With HSE12, we obtain for ScInAlN<sub>3</sub> [P3m1, trigonal] ([1-100] axis strained uniaxially by -0.75%) a theoretical min. direct gap of 3.862 eV.